Relaxed structures from a DFT study of 4H-SiC (P63mc) with S on 1.56% of the Si sites (7.6×10²⁰ cm⁻³); periodic array of neutral dopants, site beside 4 C (hexagonal), at the undoped r2SCAN lattice

They can include metastable forms, forms that only their symmetry keeps from distorting, and reference structures, such as a clean host or a free molecule. Many lattices were held, and may come from another functional.

A doped cell (64 C, 1 S and 63 Si atoms), relaxed in r2SCAN on the undoped crystal's lattice:
128
Lattice="0 0 10.0772 12.3113 0 0 -6.1556 10.6619 0" pbc="T T T"
Si 0.023 0.013 0.04
Si -1.531 2.663 0
Si 4.621 2.668 0.002
Si 7.703 2.668 0.004
Si -3.076 5.332 0.001
Si 0 5.328 0.001
Si 3.076 5.33 0.008
Si 6.162 5.337 0.004
Si -4.615 8.004 0
Si -1.542 7.998 0.001
Si 1.53 7.991 0.002
Si -0.002 10.66 0.008
C 0.097 0.056 1.849
C 3.101 0.001 1.884
C 9.184 0.001 1.884
C -1.528 2.665 1.887
C 1.551 2.685 1.884
C 4.626 2.671 1.889
C 7.703 2.655 1.893
C -3.078 5.331 1.89
C -0.003 5.328 1.889
C 3.071 5.327 1.893
C 6.151 5.344 1.893
C -4.611 8.006 1.887
C -1.543 7.996 1.889
C 1.517 7.984 1.884
C 4.593 7.953 1.884
C -0.007 10.658 1.893
Si 0.021 1.746 2.49
Si 3.079 1.778 2.509
Si 6.155 1.771 2.522
Si 9.261 1.796 2.53
Si -1.536 4.438 2.518
Si 1.538 4.437 2.516
Si 4.612 4.445 2.522
Si 7.697 4.444 2.522
Si -3.08 7.113 2.518
Si -0.016 7.099 2.517
Si 3.037 7.09 2.536
Si 6.186 7.123 2.53
Si 1.503 9.747 2.536
Si -4.634 9.807 2.49
Si -1.544 9.776 2.516
S 4.122 9.487 2.713
C 0.001 1.783 4.397
C 3.079 1.777 4.409
C 6.155 1.776 4.417
C 9.236 1.77 4.419
C -1.542 4.439 4.414
C 1.535 4.441 4.413
C 4.615 4.442 4.417
C 7.693 4.442 4.417
C -3.082 7.107 4.414
C -0.007 7.104 4.414
C 3.064 7.089 4.425
C 6.151 7.113 4.419
C 4.574 9.748 4.427
C -4.611 9.771 4.397
C -1.543 9.771 4.413
C 1.516 9.771 4.425
Si 0.02 0.012 4.984
Si 3.076 -0.001 5.029
Si 6.138 0.001 5.046
Si -1.529 2.663 5.036
Si 1.537 2.664 5.029
Si 4.614 2.664 5.038
Si 7.69 2.665 5.041
Si -3.077 5.331 5.039
Si -0.003 5.327 5.038
Si 3.07 5.315 5.046
Si 6.153 5.327 5.041
Si -4.614 8.006 5.036
Si -1.544 7.996 5.038
Si 1.528 7.99 5.045
Si 9.181 0.008 5.07
Si 4.598 7.947 5.07
C 3.081 -0.001 6.916
C 6.154 0.002 6.934
C 9.232 -0.001 6.94
C -1.537 2.665 6.924
C 1.54 2.668 6.916
C 4.618 2.666 6.927
C 7.696 2.664 6.931
C -3.078 5.331 6.927
C -0.001 5.33 6.927
C 3.078 5.329 6.934
C 6.155 5.333 6.931
C -4.616 7.998 6.924
C -1.54 7.996 6.927
C 1.536 7.995 6.933
C 4.615 7.996 6.94
C 6.148 10.657 6.89
Si 1.541 0.89 7.541
Si 4.613 0.89 7.56
Si 7.69 0.891 7.57
Si 10.784 0.89 7.554
Si 0.004 3.552 7.557
Si 3.078 3.55 7.56
Si 6.156 3.554 7.562
Si 9.237 3.554 7.559
Si -1.539 6.22 7.559
Si 1.537 6.215 7.562
Si 4.616 6.214 7.57
Si 7.697 6.223 7.559
Si -3.077 8.889 7.557
Si -0.005 8.886 7.562
Si 3.072 8.882 7.564
Si 6.163 8.894 7.554
C 1.55 0.895 9.42
C 10.788 0.889 9.446
C 6.164 8.898 9.446
C 4.624 0.892 9.452
C 7.703 0.885 9.47
C 0.005 3.554 9.451
C 3.085 3.558 9.452
C 6.162 3.558 9.458
C 9.239 3.554 9.453
C -1.537 6.22 9.453
C 1.54 6.218 9.454
C 4.618 6.229 9.47
C 7.697 6.224 9.453
C -3.076 8.889 9.451
C 0 8.886 9.454
C 3.079 8.885 9.46
Si 3.078 0.008 10.075
Si 9.261 0.003 10.053
Si 1.546 2.662 10.075
Si 4.633 8.019 10.053

A doped cell (64 C, 1 S and 63 Si atoms), relaxed in r2SCAN on the undoped crystal's lattice:
128
Lattice="0 0 10.0772 12.3113 0 0 -6.1556 10.6619 0" pbc="T T T"
Si 6.179 0 0.004
Si -1.51 2.676 0.009
Si 7.701 2.664 0.003
Si 6.157 5.337 0.003
Si 3.089 5.352 0.004
Si -4.593 8.016 0.009
Si 1.52 7.986 0.006
Si 4.569 7.971 0.028
Si 3.032 10.633 0.028
S 5.966 10.553 0.099
C 3.073 0.003 1.867
C 1.54 2.66 1.867
C 4.619 2.667 1.882
C 7.695 2.664 1.891
C 10.768 2.659 1.887
C -0.006 5.326 1.884
C 3.075 5.332 1.892
C 6.154 5.332 1.891
C 9.23 5.329 1.888
C -1.546 7.993 1.884
C 1.528 7.99 1.897
C 4.596 7.981 1.908
C 7.687 7.996 1.887
C 6.077 10.617 1.902
C -0.001 10.659 1.892
C 3.054 10.651 1.908
Si 0.003 1.793 2.502
Si 3.077 1.777 2.506
Si 6.151 1.775 2.52
Si 9.224 1.77 2.527
Si -1.541 4.442 2.521
Si 1.536 4.438 2.508
Si 4.613 4.439 2.52
Si 7.691 4.44 2.522
Si -3.079 7.107 2.521
Si -0.01 7.102 2.521
Si 3.06 7.094 2.537
Si 6.145 7.103 2.527
Si -4.602 9.768 2.502
Si -1.544 9.774 2.508
Si 1.518 9.765 2.537
Si 4.557 9.739 2.561
C -0.002 1.765 4.395
C 3.079 1.777 4.4
C 6.154 1.775 4.415
C 9.23 1.771 4.42
C -1.542 4.436 4.417
C 1.536 4.447 4.398
C 4.614 4.442 4.415
C 7.692 4.441 4.416
C -3.085 7.108 4.417
C -0.007 7.104 4.415
C 3.071 7.106 4.427
C 6.149 7.108 4.42
C -4.628 9.778 4.395
C -1.536 9.769 4.398
C 1.534 9.769 4.427
C 4.604 9.766 4.439
Si 12.31 -0.001 5.045
Si 1.541 2.673 5.019
Si 4.613 2.663 5.04
Si 7.69 2.663 5.042
Si 10.771 2.656 5.038
Si 0.001 5.328 5.038
Si 3.074 5.327 5.042
Si 6.151 5.328 5.042
Si 9.23 5.329 5.041
Si -1.541 7.998 5.038
Si 1.531 7.992 5.047
Si 7.686 8 5.038
Si -3.07 10.66 5.019
Si -0.005 10.66 5.042
Si 4.609 7.991 5.056
Si 3.069 10.658 5.056
C 0.026 0.015 6.942
C 6.161 0 6.927
C 9.241 0 6.946
C 1.537 2.692 6.883
C 4.617 2.666 6.929
C 7.696 2.664 6.93
C 10.775 2.655 6.936
C -0.001 5.331 6.925
C 3.081 5.336 6.927
C 6.155 5.333 6.93
C 9.233 5.33 6.93
C -1.539 7.996 6.925
C 1.536 7.995 6.932
C 4.62 8.003 6.946
C 7.687 8.003 6.936
C -3.056 10.647 6.883
Si 0.012 3.55 7.549
Si -3.075 8.897 7.549
Si 1.617 0.933 7.555
Si 4.615 0.888 7.565
Si 7.695 0.887 7.564
Si 10.796 0.876 7.552
Si 9.235 3.55 7.556
Si 3.076 3.553 7.565
Si 6.155 3.554 7.561
Si -1.536 6.221 7.555
Si 1.54 6.216 7.56
Si 4.616 6.221 7.564
Si 7.692 6.223 7.556
Si -0.002 8.887 7.56
Si 3.071 8.881 7.566
Si 6.157 8.911 7.552
C 1.874 1.082 9.296
C 0.017 3.549 9.444
C -3.074 8.902 9.444
C 10.735 0.836 9.497
C 4.693 0.888 9.456
C 7.708 0.89 9.457
C 9.249 3.54 9.452
C 3.116 3.62 9.456
C 6.173 3.564 9.454
C -1.537 6.221 9.45
C 1.538 6.219 9.455
C 4.625 6.231 9.457
C 7.69 6.24 9.452
C -0.001 8.884 9.455
C 3.059 8.874 9.463
C 6.092 8.879 9.497
Si 3.118 0.046 10.036
Si 1.599 2.677 10.036
Si 4.628 2.672 10.066
Si -3.072 5.334 10.075
Si 0.002 5.326 10.072
Si -1.542 8.001 10.072

A doped cell (64 C, 1 S and 63 Si atoms), relaxed in r2SCAN on the undoped crystal's lattice:
128
Lattice="0 0 10.0772 12.3113 0 0 -6.1556 10.6619 0" pbc="T T T"
Si 4.617 2.665 0.001
C 0.027 0.015 1.844
C 9.207 0.015 1.844
C 4.617 7.966 1.844
C 3.067 0 1.889
C 6.166 0 1.889
C 1.534 2.656 1.889
C 4.617 2.665 1.891
C 7.7 2.656 1.889
C 10.772 2.663 1.889
C -3.078 5.331 1.887
C 0 5.331 1.887
C 3.084 5.34 1.889
C 6.15 5.34 1.889
C -1.539 7.997 1.887
C 1.541 7.998 1.889
C 7.692 7.998 1.889
S 4.617 9.773 1.912
Si -0.011 1.792 2.548
Si 3.077 1.776 2.525
Si 6.157 1.776 2.525
Si 9.245 1.792 2.548
Si -1.539 4.446 2.524
Si 1.538 4.443 2.523
Si 4.617 4.443 2.525
Si 7.696 4.443 2.523
Si -3.075 7.106 2.524
Si -0.003 7.106 2.524
Si 3.059 7.11 2.548
Si 6.174 7.11 2.548
Si -4.61 9.756 2.548
Si -1.539 9.772 2.523
Si 1.532 9.756 2.548
C -0.002 1.777 4.424
C 3.077 1.777 4.417
C 6.156 1.777 4.417
C 9.236 1.777 4.424
C -1.539 4.444 4.415
C 1.54 4.442 4.415
C 4.617 4.443 4.417
C 7.694 4.442 4.415
C -3.077 7.107 4.415
C -0.001 7.107 4.415
C 3.077 7.11 4.424
C 6.156 7.11 4.424
C -4.618 9.772 4.424
C -1.539 9.774 4.415
C 1.54 9.772 4.424
C 4.617 9.773 4.517
Si 3.076 -0.001 5.041
Si 6.158 -0.001 5.041
Si -1.539 2.666 5.043
Si 1.537 2.664 5.041
Si 4.617 2.665 5.042
Si 7.696 2.664 5.041
Si -3.078 5.331 5.039
Si 0 5.331 5.039
Si 3.078 5.333 5.041
Si 6.155 5.333 5.041
Si -4.616 7.996 5.043
Si -1.539 7.997 5.039
Si 1.539 7.996 5.043
Si 4.617 8.039 5.039
Si 3.114 10.641 5.039
Si 6.119 10.641 5.039
C 0.015 0.009 6.94
C 3.081 0 6.927
C 6.152 0 6.927
C 9.219 0.009 6.94
C -1.539 2.67 6.925
C 1.541 2.668 6.927
C 4.617 2.665 6.93
C 7.693 2.668 6.927
C -3.078 5.331 6.928
C 0 5.331 6.928
C 3.076 5.328 6.927
C 6.157 5.328 6.927
C -4.613 7.994 6.925
C -1.539 7.996 6.928
C 1.535 7.994 6.925
C 4.617 7.979 6.94
Si 10.772 0.89 7.543
Si 3.077 8.884 7.543
Si 6.157 8.884 7.543
Si 1.545 0.892 7.555
Si 4.617 0.888 7.56
Si 7.689 0.892 7.555
Si 0 3.553 7.557
Si 3.077 3.554 7.56
Si 6.156 3.554 7.56
Si 9.233 3.553 7.557
Si -1.539 6.219 7.558
Si 1.54 6.219 7.557
Si 4.617 6.213 7.555
Si 7.694 6.219 7.557
Si -3.078 8.885 7.557
Si 0 8.885 7.557
C 1.55 0.895 9.443
C 7.683 0.895 9.443
C 10.772 0.904 9.435
C 4.617 6.207 9.443
C 3.065 8.877 9.435
C 6.169 8.877 9.435
C 4.617 0.887 9.458
C 0.001 3.555 9.454
C 3.077 3.555 9.458
C 6.157 3.555 9.458
C 9.233 3.555 9.454
C -1.539 6.219 9.454
C 1.539 6.218 9.454
C 7.695 6.218 9.454
C -3.077 8.885 9.454
C -0.001 8.885 9.454
Si 0 0 10.018
Si 9.234 0 10.018
Si 4.617 7.997 10.018
Si 3.075 0.001 10.074
Si 6.158 0.001 10.074
Si -1.539 2.668 10.07
Si 1.538 2.663 10.074
Si 7.695 2.663 10.074
Si -3.078 5.331 10.075
Si 0.001 5.331 10.075
Si 3.08 5.333 10.074
Si 6.154 5.333 10.074
Si -4.615 7.995 10.07
Si -1.539 7.997 10.075
Si 1.537 7.995 10.07
